r2SCAN+rVV10 predicts that Mg4BAsSe4 (space group Cmc21) has a volume of 19.0 Å³ per atom.
r2SCAN+rVV10 predicts that HgBeO2 (space group Pna21) has an energy of formation of -1.60 eV per atom.
r2SCAN+rVV10 predicts that CaSnGe2Se4 (space group P4/mmm) has a volume of 24.3 Å³ per atom.
r2SCAN+rVV10 predicts that NiSi2S5 (space group Cmcm) (nonmagnetic calculation) has a theoretical least direct gap of 1.53 eV.
r²SCAN gives intermetallic ScZn2Ga (space group Pnma) a volume of 16.3 Å³ per atom.
r²SCAN predicts that the platinum hafnium iridium oxide PtHfIrO6 (space group Pmn2_1) (remark: the magnetic order is undecided) has a largest atomic moment of 0.41 μB, a magnetisation of 0.11 T and a lead of parallel spins over the best other order of 0.0 meV per magnetic atom.
r²SCAN gives the yttrium copper oxide YCu5O4 (space group P2/c) an energy of formation of -1.31 eV per atom.
r²SCAN predicts that the yttrium aluminum sulfide YAl3S6 (space group Ibam) has an energy of formation of -1.55 eV per atom.
HSE06 gives the barium cobalt sulfide Ba4CoS5 (space group P2_1/m) a largest atomic moment of 2.48 μB, a magnetisation of 0.00 T and a lead of parallel spins over the best other order of -97 meV per magnetic atom.
r²SCAN predicts that the titanium iron nitride Ti3FeN (space group Pm-3m) has a density of 5.25 g/cm³, an energy above competing phases of 130 meV/atom, a cohesive energy of 5.54 eV/atom and a states at Fermi level of 0.51 per eV per atom.
r2SCAN+rVV10 predicts that the gallium telluride Ga3Te2 (space group P-3m1) has a volume of 28.2 Å³ per atom.
r2SCAN+U predicts that black dioptase (CuSiO3) has a net moment of 0.00 μB per atom.
r2SCAN+rVV10 predicts that NbVO4F2 (space group P-1) has an energy of formation of -2.85 eV per atom.
r2SCAN+rVV10 predicts that Cu2P2O7 (space group C2/c) has an energy of formation of -1.82 eV per atom.
r²SCAN predicts that PtSiO4 (space group P-1) has an energy of formation of -1.78 eV per atom.
HSE06 gives the gallium aluminum sulfide GaAlS3 (space group Cc) a theoretical least direct gap of 3.43 eV.